Calculated properties

MgHgS2 in I-42d
functional: DFT-r2SCAN
me* (DOS): 0.22 m₀
NC (300 K): 2.5e+18 per cm³
splitting between the lowest and second-lowest conduction bands: 1.86 eV
effective hole mass: 1.3 m₀
effective hole mass for density of states calculations: 1.6 m₀
VB effective density of states at 300 K: 5.3e+19 per cm³